Compound	Space group	Theory	Result
La$_3$YAl$_8$	R3m	r²SCAN	absorption of a small sphere in water (400 to 700 nm) 13 μm²/μm³; absorption of a small sphere in water (700 to 1350 nm) 3.8 μm²/μm³
SrCaMg$_2$In$_4$	R-3m	r²SCAN	interband ε2 (3 eV) 8.7; interband ε2 (5 eV) 3.7